Simulation summary

* HfRh4Zn2Si in P4/mmm: DFT (r2SCAN) (remark: metallic, and in good metals electrons carry most of the heat) electronic contribution to the thermal conductivity at 300 K (Wiedemann–Franz law) 48 W/(m K), bulk modulus divided by modulus of rigidity 2.56, longitudinal sound velocity 5.42 km/s, speed of sound (transverse waves) 2.74 km/s, average sound speed v_avg 3.08 km/s, Debye temperature T_D 381 K, amorphous limit of the lattice thermal conductivity 1.0 W/(m K)
* Ir2CaSrSi2 in P4mm: DFT (r2SCAN) (remark: metallic, and in good metals electrons carry most of the heat) κ_e at 300 K (Wiedemann–Franz, PBEsol) 22 W/(m K), bulk modulus divided by modulus of rigidity 1.14, longitudinal sound velocity 3.84 km/s, speed of sound (transverse waves) 2.44 km/s, average sound speed v_avg 2.68 km/s, Debye temperature T_D 285 K, amorphous limit of the lattice thermal conductivity 0.62 W/(m K)